Computed values

the (112̄0) Zr₄GeC₂As surface [P6̄m2] (slab thickness = 5.0 Å) was studied in r2SCAN meta-GGA, where its surface energy equals 2.02 J/m2.
The (110) surface of WAlO4 [C2/m] (4.8 Å film) was studied in HSE06 hybrid DFT, where its surface energy equals 1.35 J/m2.
Within GGA-PBEsol, the (110) GaCuIrV surface [F4̄3m] (slab thickness = 14.7 Å) is found to have a surface energy of 1.95 J/m2.
Within PET-MAD-S 1.6 (machine-learned potential), the (112̄0) AuV₄AsN₂ surface [P6̄m2] (slab thickness = 7.5 Å) is found to have a surface energy of 1.77 J/m2.
the (101̄0) Sn₄Cu₃Au surface [P3̄m1] (slab thickness = 7.2 Å) was studied in r2SCAN meta-GGA, where its surface energy equals 0.82 J/m2.
Within OFR2, the (100) NiIrBaSi₂ surface [I4̄m2] (slab thickness = 8.0 Å) (remark: doubtful: it includes the strain energy of another functional's geometry) is found to have a surface energy of 1.17 J/m2.
Within DFT-LDA, the (001) MgCs₂Cl₄ surface [I4/mmm] (slab thickness = 8.4 Å) is found to have a surface energy of 0.16 J/m2.
the (110) RhTiAs surface [F4̄3m] (slab thickness = 10.3 Å) was studied in DFT-LDA (remark: doubtful: it includes the strain energy of another functional's geometry), where its surface energy equals 2.06 J/m2.